Computed values

rev-vdW-DF2 run on Zr3Pd4Sb4 in No. 121 finished: formation energy = -0.7 eV atom⁻¹